First-principles data

Crystal & Symmetry & Case & Theory & Remark & Result \\
\hline
gaseous TiCl3(NHMe) & - & name: trichloro(methylamido)titanium & ωB97X-D3(BJ) & - & shortest center-to-ligand Ti-Cl distance 2.179 Å; largest Ti–Cl separation between centre and ligand 2.194 Å; Ti–N distance 1.819 Å; smallest Cl–Ti–Cl bond angle 109 deg; largest angle subtended at Ti by two Cl atoms 113 deg; Cl-Ti-N bond angle 107 deg \\
dissociative electron ionisation of an isolated RhCl(CO) molecule into RhCl⁺, neutral CO and 2 outgoing electrons & - & - & B2GP-PLYP-D3(BJ)//ωB97X-D3(BJ) & not checked against measurements; a ground state's spin is unsure & thermochemical reaction threshold ΔE(0 K) 11.07 eV \\
low-density non-crystalline InGaZnO$_4$ (mass density 5.53 g/cm³) & - & O atom (bonded to 2 In, 1 Ga and 1 Zn; to 1 In, 1 Ga and 2 Zn without the defect; 3.09 Å from the defect) at an O vacancy holding one H (charge -1; as H on metal; the missing O was bonded to 1 In and 2 Zn; nearest metals Zn at 1.2 Å, In at 1.9 Å, Zn at 2.1 Å, Ga at 3.1 Å and Zn at 3.7 Å) & r2SCAN meta-GGA & not checked against measurements; a learned potential made the glass; metals trap two of the electrons, and in HSE06 such forms are almost never as stable as charge +1; includes a lasting rearrangement of the glass; without the cell's charged background, about 0.2 eV higher per unit of positive charge; with the core hole its sign may differ & initial-state O 1s core-level binding energy shift relative to the O average in the defect-free film 0.23 eV; initial-state ΔBE(O 1s) vs. the same atom without the defect -0.17 eV \\
(2×2)-O_fcc/Ir(111) at θ_O = 0.25 & - & surface Ir atom (bonded to O and 9 Ir, and to O of the adsorbate; 1.1 Å below the adsorbate-free surface's top heavy atom; one of 2 alike) beside adsorbed atomic O, adsorption density 0.98 nm⁻² & RPBE ΔSCF on r2SCAN+rVV10 geometries & - & binding energy E$_b$ of the iridium 4f7/2 level with respect to the Fermi energy after calibration to one experimental line 61.01 eV; Ir 4f7/2 binding energy shift relative to the substrate peak 0.20 eV \\
amorphous multicomponent oxide with In, Ga and Zn cations in a mole ratio of 2:1:2 & - & O atom (bonded to 2 In, 1 Ga and 1 Zn; 2.30 Å from the defect) at an O vacancy (charge +2; the missing O was bonded to 2 In, 1 Ga and 1 Zn; nearest metals Zn at 1.9 Å, Ga at 2.0 Å, In at 2.4 Å, In at 2.6 Å and Ga at 3.3 Å) & r2SCAN meta-GGA & not checked against measurements; a learned potential made the glass; without the cell's charged background, about 0.2 eV higher per unit of positive charge; with the core hole its sign may differ & initial-state O 1s core-level binding energy shift relative to the O average in the defect-free film -0.04 eV; initial-state ΔBE(O 1s) vs. the same atom without the defect -0.12 eV \\
InP & F$\bar{4}$3m & substitutional Te on the P site at the (111) intrinsic stacking fault, charge state +1, relative to its bulk site on the lower-energy side of the polar fault & PBEsol on rescaled r2SCAN geometries (VASP) & not checked against measurements; uncertain by about 0.005 eV from the potential step across the fault & site energy at 0.4 Å from the fault center toward the anion face (hexagonal stacking) 0.005 eV; E$_{site}$ at d = 3.0 Å from the fault center (cation-face side, hexagonal layer) -0.007 eV \\
CH$_2$CHCH$_2$* → CH$_2$CHCH* + H* on the Si-terminated CoSi$_2$(111) surface & - & - & harmonic transition-state theory on rev-vdW-DF2 & this method missed its lab check on barriers; the barrier may be too low, as DFT didn't follow the whole path & log10 k$_f$(200 °C) in s⁻¹ 5.7; log10 k$_f$(300 °C) in s⁻¹ 7.1; log10 k$_f$(400 °C) in s⁻¹ 8.2; log10 of the site-normalized backward rate constant in s⁻¹ at unit coverages, 300 °C 6.1 \\
gaseous GeEt4 & - & name: tetraethylgermane & binary-encounter-Bethe (BEB) theory on Hartree-Fock orbitals with an ωB97M-V threshold & not checked against measurements & maximum total EI cross section 26.3 Å²; electron ionization (EI) cross-section peak energy 71 eV \\